Computed values

Formula  Symmetry  System  Method  Result
alpha-gallium nitride  -  substitutional magnesium on the gallium site neighboring a gallium vacancy (MgGa–VGa), charge -1, spin 3/2, about C1 symmetry  r2SCAN on HSE06 geometries  total spin population on the Ga atoms -0.05 electrons; total spin population on the Mg atoms 0.00 electrons; total spin population on the N atoms 3.04 electrons
IGZO (InGaZnO4)  P2/m, No. 10  substitutional tungsten on the indium site neighboring an indium vacancy (WIn–VIn), Ga and Zn ordered in rows, charge +1, spin 1/2, on the In site with 6 O at a mean 2.19 Å and the In site with 6 O at a mean 2.19 Å, about C1 symmetry  DD-PBE0 on HSE06 geometries  total spin population on the Ga atoms 0.00 electrons; total spin population on the In atoms -0.01 electrons; total spin population on the O atoms 1.00 electrons; total spin population on the W atoms 0.00 electrons; total spin population on the Zn atoms 0.01 electrons